Within r²SCAN, Tl$_{2}$GeS$_{3}$ (space group P$\bar{1}$) is found to have a V/N of 27.8 Å^3/atom. Within r2SCAN with independent particles and HSE06's gap, where absorption reaches 1 per μm, Cu$_{2}$HgGeSeS$_{3}$ (space group Cm) is found to have a photon energy at α = 1 × 10⁴ cm⁻¹ of 0.99 eV. KAuS$_{2}$ (space group P4/mbm) was studied in r2SCAN+rVV10, where its magnetization M equals 0.00 Bohr magnetons per atom. Within strained cells' levels (r2SCAN, without spin-orbit coupling), B2CS (space group I-42d) is found to have a deformation potential constant E$_{1}$ for electrons of 5.8 eV. Within r²SCAN, Cu$_{2}$GeTe$_{2}$Se (space group Cmc2$_{1}$) is found to have a shear modulus of elasticity of 26 GPa and a Young's modulus of elasticity of 68 GPa. SnGe2O6 (space group C2/c) was studied in r2SCAN+rVV10, averaged at 300 K, where its mean hole effective mass m$_{h}$* equals 3.14 m₀. Within r2SCAN+rVV10, Y$_{5}$InTe$_{4}$ (space group I4/m) is found to have a magnetization M of 0.00 Bohr magnetons per atom. RaY2F8 (space group C2/m) (temperature: 300, mass of: Ra, mass: 137.3) was studied in Boltzmann equation in r2SCAN, with Ra's mass set to 137.3, where its coherence fraction κ$_{C}$/(κ$_{P}$ + κ$_{C}$) at 300 K from r2SCAN BTE calculations with one element's mass modified equals 13.00 %, its relative weight of four-phonon processes in the scattering of heat-conducting phonons at 300 K after changing the mass of one atomic species (r2SCAN Boltzmann transport) equals 7.0 %, its κ-weighted median phonon MFP at 300 K with mass substitution on one element (Boltzmann transport, r2SCAN meta-GGA) equals 13.0 nm, its κ$_{L}$ along a at 300 K (BTE, r2SCAN, one element's mass modified) equals 3.23 W/m-K, its b-axis lattice thermal conductivity at 300 K (BTE, r2SCAN) with the atomic mass of one element changed equals 2.91 W/m-K and its c-axis lattice thermal conductivity at 300 K from the Boltzmann transport equation in r2SCAN with the atomic mass of one element altered equals 3.64 W/m-K. Ti$_{2}$InC (space group P6$_{3}$/mmc) was studied in anisotropic Eliashberg theory in r2SCAN, where its Tc within anisotropic Migdal-Eliashberg theory at the r2SCAN level equals 0.0 K. Experiment gives it a superconducting temperature of 3.1 K. AgCdF3 (space group R3c) was studied in TASK, where its computed offset of the lowest direct gap above the band gap from the TASK meta-GGA equals 0.00 eV. MgBeS$_{2}$ (space group I$\bar{4}$2d) was studied in r²SCAN, where its magnetization M equals 0.00 Bohr magnetons per atom. MgSnSb$_{2}$ (space group I$\bar{4}$2d) (gap: HSE06, wavelength: 589, thickness: 500) was studied in r2SCAN+rVV10 with independent particles and HSE06's gap, where its polarization anisotropy of the absorption onset equals 0.08 eV, its α(589 nm) equals 41.41 per μm, its maximum theoretical power conversion efficiency (PCE) of a solar absorber layer 500 nm thick equals 28.4 % and its IPA optical dielectric constant equals 11.70.